DFT results

compound & case & functional & remark & median over 5 cells of the minimum solution energy (relative to the free gas, negative if bound) [eV] \\
\hline
organosilicate glass (SiCOH) with two methyl groups to three Si (modelled as Si27C18O45H54) & one He atom & rev-vdW-DF2 on r²SCAN+rVV10 geometries & not checked against measurements; the glass is a bond-switching model & -0.05 \\